DFT results

## GaN, N<sub>i</sub>–N<sub>i</sub>, charge +1, spin 1/2, about C1 symmetry, nucleus: N with 1 N at 1.39 Å and 3 Ga at 1.95 to 2.05 Å, 1.39 Å from the atom with the most spin
DD-PBE0 on HSE06 geometries results
isotropic ¹⁴N hyperfine coupling a: 5.32 MHz
axial ¹⁴N hyperfine coupling b (A∥ = a + 2b): 3.10 MHz
quadrupole coupling eQVzz/h of ¹⁴N: 4.26 MHz
net spin on the atom (in its Voronoi cell): 0.053 electrons

## beta-Si3N4 [P63/m], Ge on N's site, charge -2, spin 1/2, on the N site with 3 Si at a mean 1.74 Å, about Cs symmetry, nucleus: N with 3 Si at 1.74 to 1.75 Å, 2.67 Å from the atom with the most spin
HSE06 results
remark: this charge is never the stable one
isotropic ¹⁴N hyperfine coupling a: 2.79 MHz
axial ¹⁴N hyperfine coupling b (A∥ = a + 2b): 1.00 MHz
quadrupole coupling eQVzz/h of ¹⁴N: -2.11 MHz
field-gradient asymmetry η: 0.14
net spin on the atom (in its Voronoi cell): 0.033 electrons
net s spin on the atom (in its PAW sphere): 0.001 electrons